| Formula | Case | Method | Remark | Solute binding energy at the most stable site relative to a substitutional site in bulk IrAl, negative if bound [eV] |
|---|---|---|---|---|
| nickel atom replacing iridium at the Σ3 [1-10](112) symmetric tilt grain boundary in IrAl of CsCl type | solute coverage of one atom per 0.88 nm² | DFT-PBEsol | not checked against measurements | -0.30 |